RPBE gives interstitial H at the Σ3 (111)[1-10] symmetric tilt grain boundary in CsCl-type RuAl (solute coverage 1.62 atoms/nm²) (remark: not checked against measurements) a segregation energy from the same sort of site in bulk RuAl (negative if bound) (most stable site) of -0.05 eV.